Calculated properties

compound; system; method; remark; segregation energy from the sixth atomic layer to the top atomic layer, with that site's H gone to the gas as ½ H2 (negative if favourable) [eV]
H-terminated Si(110); neutral N atom on Si's site, 1.25 nm² cell; r2SCAN+rVV10; this method missed its lab check; -1.97